We ran HSE on magnesium zirconium trioxide [R3c, rhombohedral] (carriers: electrons) and found that its min[E_CB2(k) − E_CB1(k)] for k near the CBM (HSE06, up to 5 eV) is 0.03 eV.

When CrSb7As24Te48 [Cm, monoclinic] is calculated with r²SCAN+rVV10, the volume per atom is 31.0 A^3/atom.